[hybrid DFT (HSE06)] m-ZrO2, (Nb_{Zr} + F_{i}) complex, charge -2, spin 1, about C1 symmetry, nucleus: Zr with 7 O at 2.03 to 2.30 Å, 3.39 Å from the atom with the most spin: atomic spin population (Voronoi partitioning) = 0.008 electrons, N_s↑ − N_s↓ in the atom's PAW sphere = 0.001 electrons, d-projected spin magnetization within the atom's PAW sphere = 0.006 electrons
[HISS] 4H-SiC [P63mc, No. 186], (N_{C} + O_{C}) complex, one C(h) and one C(k) site, total magnetic moment 1 μB in charge state 0 and 0 μB in charge state -1, metastable configuration for charge 0 (remark: one charge is never the lowest (negative U); it has rearranged away from the named sites; one vibration describes it poorly; such barriers missed their lab check, and real ones can be far lower): classical thermal barrier for electron capture from the 1D configuration-coordinate model, starting charge state 0 = 0.17 eV
[transition-state theory with Eckart tunneling on r²SCAN-D4//ωB97X-D3(BJ)] gas-phase ligand exchange Ni(EtCp)2 + Al(CH3)3 → Ni(EtCp)(CH3) + Al(EtCp)(CH3)2 (remark: not checked against measurements): log10 k_HPL at 100 °C (k in cm³/molecule/s) = -24.6, log10 k_HPL at 200 °C (k in cm³/molecule/s) = -21.2, log10 k_HPL at 300 °C (k in cm³/molecule/s) = -19.0, log10 k_HPL at 400 °C (k in cm³/molecule/s) = -18.1
[PBEsol on rescaled r²SCAN geometries] WN [Pm-3m, No. 221], bound S–vacancy pair, with the vacancy on the N site,, S with 4 W and 8 N neighbors, incl. vacancy formation, μ_S from H2S with H2 released, μ_N from pure N (remark: not checked against measurements): dissolution energy neglecting zero-point vibrations = 2.73 eV, E_sol incl. r2SCAN ZPE = 2.67 eV